According to PBEsol, a 2D sheet of silicon carbide (SiC) has an ionization potential of 5.12 eV.
At the PBEsol level, a (11-20) slab of ordered InP0.5As0.5 (space group R3m) (8.5 Å thick film) shows an ionization potential of 5.08 eV.